crystal & space group & system & method & half the trace of the surface stress tensor (tensile positive) [N/m] \\
\hline
orthorhombic La$_2$InSi$_2$(0 1 0) slab & Pbam & La termination above Si & r²SCAN & 0.7 \\
MoRu6Al5 & Immm & (001) surface, ending in Ru2Al2 over MoRu2Al & r²SCAN & 2.3 \\
orthorhombic SrAgZn(1 1 0) slab & Imm2 & half a layer of Sr termination above Ag & r²SCAN & 0.3 \\
monoclinic CoSF(1 1 0) slab & P2/m & F termination above S & r²SCAN & 0.6 \\
hexagonal LaZn$_5$(10-11) slab & P6/mmm & half a layer of Zn termination above Zn and LaZn$_2$ & r²SCAN & 1.0 \\
L12 FePd$_3$(1 1 1) slab & - & FePd$_3$ termination above FePd$_3$ & r²SCAN & 2.0 \\
trigonal Zr$_6$CO(10-10) slab & P-31c & half a layer of Zr$_4$O$_2$ termination above Zr$_4$C & r²SCAN & 2.2 \\
orthorhombic HoPdGa(0 0 1) slab & Pnma & Ga termination above Pd & r²SCAN & 0.9 \\